Calculations on a Pca2_1 HfO2 (011) slab in vacuum (8 cation layers) (polar axis c, with 3 NH3 taken up on each face per 37 Å² cell) with LDA on r2SCAN+rVV10 geometries (remark: not checked against measurements; includes the effect of the field from its faces' net charge; rough, as the bare film leaves this phase) yield an adsorption energy per NH3 relative to the bare film (negative if favorable) of -1.103 eV.